HSE06 hybrid DFT predicts that Eu₂Te₄O₁₁ in C2/c has a calculated least direct gap of 2.61 eV. HSE06 hybrid DFT predicts that Rb₃BO₄ in P2₁/c has a calculated band gap of 4.37 eV. r2SCAN meta-GGA predicts that Ta3W2Au2 in I4/mmm has a density of 18.13 g/cm³, an energy above competing phases of 15 meV/atom, a cohesive energy of 6.80 eV/atom and a states at Fermi level of 0.45 per eV per atom. r2SCAN meta-GGA gives the (112) surface plane of Nd₄Cu₃Sb₈ in P4̄2m a surface energy of 0.80 J/m2. r2SCAN meta-GGA predicts that Ag₃MgAl₃S₇ in R3 has a bulk modulus of 67 GPa. r2SCAN meta-GGA gives the (121) surface plane of NbFeSi₂ in Pbam a work function of 4.49 eV. r2SCAN+rVV10 gives the (001) surface of Na2Li2Ru7Ga2Al6 in P4/nmm a surface energy of 0.28 J/m2. r2SCAN meta-GGA gives the (112̄0) surface plane of MgZnTeSe in R3m a surface energy of 0.42 J/m2. HSE06 hybrid DFT predicts that KSr₂Si₃ON₅ in P2₁/c has a calculated least direct gap of 3.76 eV. r2SCAN+rVV10 predicts that InHf₃S₆ in R3̄m has a net moment of 0.00 μB/atom. r2SCAN+rVV10 gives CsNi₄Rh₄Zn₂As₄ in P4/mmm a shear modulus of 42 GPa and a Young's modulus of 110 GPa. r2SCAN meta-GGA gives Nb4AlC2 in Cmcm a volume of 14.0 Å³/atom. r2SCAN+rVV10 gives Co3PdTe4 in P-42m a net moment of 0.00 μB/atom. HSE06 hybrid DFT gives Cu₂Zn₇Se₈ in Imm2 a calculated band gap of 1.50 eV. HSE06 hybrid DFT gives GeSi₇ in P6₃mc a volume of 20.4 Å³/atom. r2SCANh predicts that Cu₂Ti₃O₇ in P1̄ has a volume of 12.2 Å³/atom. r2SCAN meta-GGA predicts that Ti₃B₄ in Immm has a density of 4.58 g/cm³, an energy above competing phases of -3 meV/atom, a cohesive energy of 6.54 eV/atom and a states at Fermi level of 0.30 per eV per atom. As measured, Ti3B4 (Immm) has a density of 4.558 g/cm³ (X-ray density). r2SCAN meta-GGA gives PdAu₃Re₄N₈ in P6₃/mmc an energy of formation of -0.08 eV/atom. HSE06 hybrid DFT predicts that PdHf3V8O24 in P-1 has a net moment of 0.00 μB/atom. r2SCAN+rVV10 predicts that Sr₄Mg₃NiO₄ in P4̄m2 has a density of 4.25 g/cm³, an energy above competing phases of 177 meV/atom, a cohesive energy of 4.35 eV/atom and a states at Fermi level of 0.26 per eV per atom. r2SCAN+rVV10 predicts that SrLaMgFeO₆ in P2₁/m has a net moment of 0.00 μB/atom. RPBE gives the (210) surface plane of MnCo₁₀Al₉ in I4/m an adsorption energy of NH2 by RPBE of -0.38 eV. r2SCAN meta-GGA gives thallium(I) hexafluorosilicate (Tl₂SiF₆) in P3̄m1 a volume of 15.3 Å³/atom. r2SCAN+U+rVV10 gives Cu9O10 in P-1 (remark: the magnetic order is undecided) a largest atomic moment of 0.63 μB, a magnetisation of 0.00 T, a size of the spin polarisation at Fermi level of 0.00 % and a lead of parallel spins over the best other order of -30 meV per magnetic atom. the study of doping limits (r2SCAN, against HSE06's band edges) gives Lu₂GeO₅ in C2/c a n-type doping limit below the conduction-band bottom of 1.06 eV. r2SCAN+rVV10 gives K₃TaTe₄ in Cmc2₁ a net moment of 0.00 μB/atom. r2SCAN meta-GGA predicts that RhBe₄Ga in F4̄3m has an energy of formation of -0.42 eV/atom. r2SCAN meta-GGA gives Ti₄Pt₄Ge₃Sb in P4̄3m a volume of 18.2 Å³/atom. r2SCAN meta-GGA gives KIr₄GaAl₂Ge in P4/nmm a net moment of 0.00 μB/atom. r2SCAN meta-GGA gives Sc₃Ti₆N₈ in P3̄1m a bulk modulus of 231 GPa. r2SCAN+U+rVV10 predicts that copper(II) bisulfate (Cu(HSO₄)₂) in P2₁/c (remark: the magnetic order is undecided) has a largest atomic moment of 0.78 μB, a magnetisation of 0.08 T and a lead of parallel spins over the best other order of 0.5 meV per magnetic atom. r2SCAN+rVV10 gives Rb₃Ga₁₃As₁₀ in Pm3̄ a shear modulus of 34 GPa and a Young's modulus of 86 GPa.